Calculations on the metal atom (of those within 4 Å) whose 1s level changes most at an O vacancy (charge +2) in amorphous InGaZnO4 of low density (5.24 g/cm³) with HSE06 on r2SCAN geometries (remark: such values missed their lab check; a learned potential made the glass; some sites aren't minima in HSE06; most sites include a lasting rearrangement of the glass) yield an average magnitude of C_Q(⁶⁷Zn) over 20 such Zn sites of 41.2 MHz, a lowest absolute value of C_Q(⁶⁷Zn) across 20 Zn-occupied sites of 13.7 MHz, a ⁶⁷Zn C_Q magnitude (max of 20 Zn sites) of 58.3 MHz, a 1σ scatter of absolute ⁶⁷Zn C_Q values over 20 sites occupied by Zn of 14.3 MHz, a size of the quadrupole coupling C_Q of ⁶⁷Zn (mean over the 11 sites where it's bonded to 3 O) of 51.8 MHz and a size of the quadrupole coupling C_Q of ⁶⁷Zn (mean over the 9 sites where it's bonded to 4 O) of 28.3 MHz.